compound	method	remark	result
gas-phase ligand exchange Ta((CH3)3CN)(N(CH3)2)3 + AlH3 → TaH((CH3)3CN)(N(CH3)2)2 + AlH2(N(CH3)2)	PBE0-D3(BJ)//ωB97X-D3(BJ)	not checked against measurements	transition-state enthalpy at 298 K (relative to the separated reactants, singlet path, step 2 of 2) -122.3 kJ/mol
the gas-phase insertion SiH4 + SiH2 → Si2H6	CCSD(T)//ωB97X-D3(BJ)	the same calculation in ωB97M-V missed its lab check on activation energies; part of the path wasn't followed, so the barrier may be higher	transition-state enthalpy at 298 K (relative to the separated reactants, singlet path) -28.5 kJ/mol